First-principles data

Q: What does r²SCAN give for ScCo2SiB in I4mm, no. 107?
A: The average volume per atom is 11.6 Å³/atom.

Task: estimate the r²SCAN result for Ag3TaI2F6 in C2/m, no. 12.
Answer: average volume per atom 21.2 Å³/atom

Task: estimate the r²SCAN result for Cs2(NO2)(NO3) in Ima2, no. 46.
Answer: average volume per atom 19.2 Å³/atom

Q: What does r²SCAN give for K2Os3WO12 in Cm, no. 8?
A: The average volume per atom is 14.7 Å³/atom.